First-principles data

Crystal  Theory  Result
structure with chemical formula CFBr(CH3)(CN)  Quantum ESPRESSO (B86bPBE-XDM)  lattice energy 48.6 kJ/mol; molar volume 75.5 cm³/mol
structure with chemical formula GeCl3(CN)  VASP (PBE-MBD)  lattice energy 44.1 kJ/mol; molar volume 96.0 cm³/mol
structure with chemical formula SnHI(CH3)2  VASP (PBE-MBD)  lattice energy 70.2 kJ/mol; molar volume 91.0 cm³/mol
structure with chemical formula CH2BrI  Ours   (rVV10)  lattice energy 76.4 kJ/mol
structure with chemical formula SiHFClI  Ours   (PBE-D3)  lattice energy 48.3 kJ/mol; molar volume 75.1 cm³/mol; density 2.80 g/cm³
structure with chemical formula GeF2ClBr  VASP (PBE-TS)  lattice energy 44.9 kJ/mol; molar volume 78.3 cm³/mol; density 2.88 g/cm³
structure with chemical formula SiH2Br2  VASP (PBE-MBD)  lattice energy 40.3 kJ/mol; molar volume 68.8 cm³/mol
CHBr(CH3)(CN)  Quantum ESPRESSO (B86bPBE-XDM)  lattice energy 61.2 kJ/mol; molar volume 67.6 cm³/mol